When YHf₂Ga₄ [I4/mmm, no. 139] is calculated with r2SCAN, the formation enthalpy is -0.56 eV/atom.
We ran r2SCAN on La₁₂ScMg₃ [P4/mmm, no. 123] and found that its formation enthalpy is -0.02 eV/atom.
We ran r2SCAN on U₂Ni₂₁B₆ [Fm3̄m, no. 225] and found that its formation enthalpy is -0.30 eV/atom.
When Y₂Zr₅Ir₃ [Cmc2₁, no. 36] is calculated with r2SCAN, the formation enthalpy is -0.69 eV/atom.
We ran r2SCAN+rVV10 on Ba3LaY2Te6 [C2/m] and found that its formation enthalpy is -1.86 eV/atom.
We ran r2SCAN on Na₂Nb₂Se₃S [P3m1, no. 156] and found that its formation enthalpy is -1.25 eV/atom.
When Pd₃AuSn [C2/c, no. 15] is calculated with r2SCAN, the formation enthalpy is -0.36 eV/atom.
When Sr₂PdAl₆ [P3̄m1, no. 164] is calculated with r2SCAN, the formation enthalpy is -0.34 eV/atom.
When Sc2AgIn5 [Pbam] is calculated with r2SCAN, the formation enthalpy is -0.41 eV/atom.
When AcRu₂Si₂ [I4/mmm, no. 139] is calculated with r2SCAN, the formation enthalpy is -0.89 eV/atom.
When Rb₈ThMo₆O₂₄ [C2/c, no. 15] is calculated with r2SCAN, the formation enthalpy is -2.42 eV/atom.
When Gd₆UO₁₂ [R3̄, no. 148] is calculated with r2SCAN, the formation enthalpy is -3.73 eV/atom.
When Ca8Rh2Pt [Cm] is calculated with r2SCAN, the formation enthalpy is -0.38 eV/atom.
When La₄Ni₄Bi₃Sb₅ [P4̄m2, no. 115] is calculated with r2SCAN+rVV10, the formation enthalpy is -0.82 eV/atom.
We ran r2SCAN+rVV10 on K₂MgNpTe₄ [P2/m, no. 10] and found that its formation enthalpy is -1.20 eV/atom.
When Cs₂TeI₂Br₄ [I4/mmm, no. 139] is calculated with r2SCAN+rVV10, the formation enthalpy is -1.15 eV/atom.
We ran r2SCAN on Sr₂CuF₇ [C2/c, no. 15] and found that its formation enthalpy is -3.13 eV/atom.
When Nb₅Sb [Cmmm, no. 65] is calculated with r2SCAN, the formation enthalpy is -0.16 eV/atom.
When PrPmIn₂Te₄ [P2/m, no. 10] is calculated with r2SCAN+rVV10, the formation enthalpy is -1.16 eV/atom.
We ran r2SCAN+rVV10 on C₁₄H₁₂F₃NO₄ [P1̄, no. 2] and found that its formation enthalpy is -0.44 eV/atom.
We ran r2SCAN+rVV10 on Ta₄Pd₃Se₁₆ [C2/m, no. 12] and found that its formation enthalpy is -0.65 eV/atom.
When RbAuPo [Pmma] is calculated with r2SCAN+rVV10, the formation enthalpy is -0.61 eV/atom.
We ran r2SCAN on BaGaON [Pca2₁, no. 29] and found that its formation enthalpy is -1.64 eV/atom.
When Na₅Cm₄Si₄O₁₇ [I4̄, no. 82] is calculated with r2SCAN, the formation enthalpy is -2.96 eV/atom.
When LaYMgGa [F-43m] is calculated with r2SCAN, the formation enthalpy is -0.37 eV/atom.
When BaSn₂Te₄ [I422, no. 97] is calculated with r2SCAN+rVV10, the formation enthalpy is -0.70 eV/atom.
When C₄H₈Cl₃GaO [P2₁/m, no. 11] is calculated with r2SCAN+rVV10, the formation enthalpy is -0.56 eV/atom.
When La2YSi2 [P4/mbm] is calculated with r2SCAN, the formation enthalpy is -0.72 eV/atom.
When W₃NiRh₄ [I4/mmm, no. 139] is calculated with r2SCAN, the formation enthalpy is -0.15 eV/atom.
When AgH₄Te [C2/m, no. 12] is calculated with r2SCAN+rVV10, the formation enthalpy is 0.04 eV/atom.
We ran r2SCAN+rVV10 on LaZrSb [I4/mmm, no. 139] and found that its formation enthalpy is -0.96 eV/atom.
We ran r2SCAN+U+rVV10 on NiF₃ (nickel(III) fluoride) [C2/m, no. 12] and found that its formation enthalpy is -1.76 eV/atom.